Computed values

DD-PBE0 on HSE06 geometries run on α-Al2O3 in R-3c, Cl on O's site next to Cl on O's site, charge +1, spin 1/2, about C1 symmetry (remark: this charge is never the stable one) finished: total spin-up minus spin-down population of the Al atoms = 0.56 electrons, total spin-up minus spin-down population of the Cl atoms = 0.00 electrons, total spin-up minus spin-down population of the O atoms = 0.43 electrons